formula  space group  expt.  method  result
orthorhombic TiTh2O6  Ccce, no. 68  -  HSE06 hybrid DFT  net magnetization 0.00 μ_B/atom
AgAlS2  R3m  AgAlS2 (chalcopyrite, I-42d): band gap = 3.13 eV  HSE06 hybrid DFT  computed direct band gap 2.82 eV